compound & symmetry & theory & computed bandgap [eV] \\
\hline
FrMoF6 & Immm & HSE06 & 2.26 \\
LiNiP & Pnma & HSE06 & 0.00 \\
C24H30Fe4O14 & P-1 & r2SCAN+rVV10 & 0.81 \\
PbYb2S4 & Pnma & HSE06 & 0.00 \\
Ba2MnScO6 & Fm-3m & HSE06 & 0.00 \\
Np(SO4)2 & C2/m & r2SCAN+U & 1.84 \\
SrAc2S4 & I-42d & HSE06 & 3.38 \\
Na2AgAs & Cmcm & HSE06 & 1.25 \\
CaLa3N4 & Pm-3m & HSE06 & 0.00 \\
C10H14Cl2N8O3 & P-1 & HSE06 & 4.67 \\
Al4SnS7 & Pc & HSE06 & 3.68 \\
Ba3CaOs2O9 & P-3m1 & HSE06 & 2.42 \\
La2Pt8Sb & Amm2 & r2SCAN & 0.00 \\
Ti2Mo3Si3 & Ibam & r2SCAN & 0.00 \\
NaBaAgGeS4 & I-4 & HSE06 & 2.71 \\
SrO2 (strontium dioxide) & P4_2/mnm & HSE06 & 5.26 \\